First-principles data

Calculations on an Al_Sn center in cassiterite (tin dioxide) (charge 0, spin 1/2, about C2v symmetry, nucleus: Sn with 6 O at 2.03 to 2.21 Å, 2.21 Å from the atom with the most spin, mean of 2 alike) with HSE06 (remark: the isotropic part lacks core polarization) yield a principal ¹¹⁹Sn hyperfine value (smallest in size) of 103 MHz, a principal ¹¹⁹Sn hyperfine value (middle in size) of 108 MHz and a principal ¹¹⁹Sn hyperfine value (largest in size) of 124 MHz.